Simulation summary

RbSb2O4(PO4) (space group C2/c) was studied in DFT (r2SCAN), where its elastic stiffness constant C$_{44}$ equals 59.8 GPa, its elastic stiffness constant C$_{55}$ equals 56.8 GPa, its elastic stiffness constant C$_{66}$ equals 56.2 GPa, its elastic stiffness constant C$_{15}$ equals 13.9 GPa, its elastic stiffness constant C$_{25}$ equals 2.0 GPa and its elastic stiffness constant C$_{35}$ equals -2.5 GPa.
Within r2SCAN+rVV10, ThSr$_3$Na$_2$S$_6$ (space group C2/m) is found to have an energy above the convex hull of 14 meV/atom, a crystal binding energy relative to isolated atoms of 4.93 eV per atom, a crystallographic density D$_x$ of 3.98 g/cm³ and a DFT+SOC formation energy of -2.186 eV per atom.
IrPd4In5 (space group P4/mmm) was studied in DFT (r2SCAN), where its DOS at the Fermi level (SOC included) equals 0.31 per eV per atom.
Within hybrid DFT (HSE06), VNICl3 (space group P-1) is found to have a theoretical E$_g$^dir of 2.42 eV and a theoretical fundamental gap including spin–orbit effects of 2.29 eV.